crystal; space group; theory; result
monoclinic CsCrP2Se6S; #5; r2SCAN+rVV10; "abs(C_Q) for S 33.9 MHz; maximum sulfur nuclear quadrupole resonance (NQR) frequency 18.1 MHz"
rhombohedral strontium calcium titanium sulfide (Sr3Ca3TiS8); #166; r2SCAN+rVV10; "abs(C_Q) for Ca 1.27 MHz; maximum calcium nuclear quadrupole resonance (NQR) frequency 0.271 MHz; V_zz(Ti) 0.37 ×10²¹ V/m²; EFG asymmetry (Ti) 0.00; abs(C_Q) for Ti 2.22 MHz; maximum titanium nuclear quadrupole resonance (NQR) frequency 0.476 MHz"
tetragonal Cr2RuIr9 intermetallic; #123; r2SCAN meta-GGA; resistivity–mean free path product along the worst axis 22.2 ×10⁻¹⁶ Ω m²
C12H15NOS; P-1; r2SCAN+rVV10; "electron DOS effective mass 3.7 m_0; effective conduction band density of states (300 K) 1.8e+20 cm^-3; splitting between the lowest and second-lowest conduction bands 0.21 eV; hole effective mass 7.1 m_0; effective hole mass for density of states calculations 8.5 m_0; effective valence band density of states (300 K) 6.2e+20 cm^-3"